First-principles data

reaction Ru(C2H5)Cp(CO)2* + O* → Ru(cyclo[CCHCHCHCH])(C2H5)(CO)2* + OH* on Ru(10-15) by rev-vdW-DF2 → stretched C-H bond length in the TS geometry (bond breaking) 1.34 Å, d(H–O) at the transition state for the incipient bond 1.28 Å, magnitude of the imaginary vibrational wavenumber at the saddle point, slab kept rigid 1309 cm-1, total net Bader charge of the adsorbed species in the TS geometry -1.76 e, ZPVE correction to the forward barrier height -0.08 eV
CH2CCH* → CHCCH* + H* on Mo(111) by rev-vdW-DF2 → stretched C-H bond length in the TS geometry (bond breaking) 1.54 Å, magnitude of the imaginary vibrational wavenumber at the saddle point, slab kept rigid 918 cm-1, total net Bader charge of the adsorbed species in the TS geometry -1.75 e, ZPVE correction to the forward barrier height -0.14 eV
reaction Rh(C2H4)2(Cp)* → Rh(cyclo[CCHCHCHCH])(C2H4)2* + H* on Rh(111) precovered with 3.8 NH per nm², A = 1.57 nm² by rev-vdW-DF2 → stretched C-H bond length in the TS geometry (bond breaking) 1.52 Å, magnitude of the imaginary vibrational wavenumber at the saddle point, slab kept rigid 671 cm-1, total net Bader charge of the adsorbed species in the TS geometry -0.05 e, ZPVE correction to the forward barrier height -0.10 eV
the reaction CH2CHCCH2* + O* → CH2CCHCH* + OH* on Ir(111) by rev-vdW-DF2 → stretched C-H bond length in the TS geometry (bond breaking) 1.39 Å, d(H–O) at the transition state for the incipient bond 1.27 Å, magnitude of the imaginary vibrational wavenumber at the saddle point, slab kept rigid 1574 cm-1, total net Bader charge of the adsorbed species in the TS geometry -0.88 e, ZPVE correction to the forward barrier height -0.16 eV